Computed values

[r²SCAN] Sn₂Ge (space group No. 63): crystal density = 5.56 g/cc, decomposition energy (negative if stable) = 30 meV per atom, cohesive energy (E_coh) = 3.44 eV/atom, density of states at the Fermi level = 0.01 per eV per atom
[r2SCAN+rVV10] ZnCr₂ZrSe₆ (space group No. 8): crystal density = 5.50 g/cc, decomposition energy (negative if stable) = 17 meV per atom, cohesive energy (E_coh) = 4.20 eV/atom
[r2SCAN+U] LiNbO3-type manganese titanate: crystal density = 4.65 g/cc, decomposition energy (negative if stable) = 37 meV per atom; vs lab value: density = 4.68 g/cm³ (LiNbO3 structure (MnTiO3-II))
[r²SCAN] BiRuTcO₆ (space group No. 146): crystal density = 7.37 g/cc, decomposition energy (negative if stable) = 180 meV per atom, cohesive energy (E_coh) = 4.77 eV/atom
[r²SCAN] K₃Ga₃As₄ (space group No. 52), spin polarization neglected: crystal density = 3.73 g/cc, cohesive energy (E_coh) = 2.80 eV/atom
[r²SCAN] MnCo7Ga3Al3 (space group R3): crystal density = 7.74 g/cc, decomposition energy (negative if stable) = 23 meV per atom, cohesive energy (E_coh) = 4.30 eV/atom, density of states at the Fermi level = 0.29 per eV per atom
[r²SCAN] Na₉Li₄Fe₃Zr₄Ti₄O₂₇ (space group No. 150): crystal density = 4.05 g/cc, cohesive energy (E_coh) = 5.56 eV/atom
[r²SCAN] Zn₂Sb₂O₇ (space group No. 227), spin polarization neglected: crystal density = 6.34 g/cc, cohesive energy (E_coh) = 4.01 eV/atom